Calculated properties

| crystal | symmetry | system | functional | remark | result |
|---|---|---|---|---|---|
| Fe₁₁Ge₅ | Pm3̄m, cubic | - | r²SCAN-L | - | average DOS within approximately ±0.4 eV of the Fermi level 0.844 states/eV per atom; spin polarization ratio near the Fermi energy -36.21 %; highest spin moment of any atom 2.644 Bohr magnetons |
| MnS₂Zr₆ | P31m, trigonal | - | PBEsol | - | average DOS within approximately ±0.4 eV of the Fermi level 0.849 states/eV per atom; spin polarization ratio near the Fermi energy -0.80 %; highest spin moment of any atom 0.282 Bohr magnetons |
| fcc iridium | - | - | MS1 | - | average DOS within approximately ±0.4 eV of the Fermi level 0.867 states/eV per atom |
| Al₃Ru₅Ta₂ | P1̄, triclinic | - | SG4 | - | average DOS within approximately ±0.4 eV of the Fermi level 0.412 states/eV per atom |
| Y3Fe4Si4 | I-43m | - | r2SCAN | - | average DOS within approximately ±0.4 eV of the Fermi level 0.815 states/eV per atom |
| delta-Al₃Pd₂ | P3̄m1, trigonal | Co_Pd, 1 in every 18 substituted | PBEsol | doubtful: the average over energy may be far from the value at the Fermi level itself, and can even change the other way | average DOS within approximately ±0.4 eV of the Fermi level 0.249 states/eV per atom |
| TiNbMoAl5 | P4/mmm | neutral Al vacancy (next to 6 Al, 2 Mo, 2 Nb and 2 Ti), 32-atom cell | HISS | - | average DOS within approximately ±0.4 eV of the Fermi level 0.346 states/eV per atom |
| Ni2Sn3 | P63/mmc | neutral Sn vacancy (10-fold site), 30-atom cell | r2SCAN | - | average DOS within approximately ±0.4 eV of the Fermi level 0.415 states/eV per atom |